Crystal; Symmetry; Method; Result
monoclinic Cs2La2CeSe6; No. 12; r2SCAN+rVV10; "m* of holes at 14° from the a-axis 1.3 m_0; hole effective mass along the b axis 1.7 m_0; hole effective mass at 14° from the normal to the ab plane 5.0 m_0"
tetragonal Y2CuZn3Ga4; No. 115; DFT (r2SCAN); "reflectance at a wavelength of 450 nm 54 %; reflectance at a wavelength of 550 nm 56 %; reflectance at a wavelength of 633 nm 56 %; reflectance at a wavelength of 650 nm 56 %"
hexagonal Mg4Ir2SnGe; No. 187; DFT (r2SCAN); "C_abs/V of a small sphere in water (400–700 nm) 19 μm²/μm³; C_abs/V of a small sphere in water (700–1350 nm) 5.0 μm²/μm³"
tetragonal Ba2Sr2Sb2O; No. 139; r2SCAN+rVV10; "elastic constant C11 86.2 GPa; elastic constant C12 27.0 GPa; elastic constant C13 21.8 GPa; elastic constant C33 76.2 GPa; elastic constant C44 21.1 GPa; elastic constant C66 41.2 GPa"